DFT-r2SCAN gives HfFeIr [Imma] a density of states at the Fermi level of 0.60 per eV per atom.
DFT-r2SCAN gives Mg5Pt3 [#12] a density of states at the Fermi level of 0.31 per eV per atom.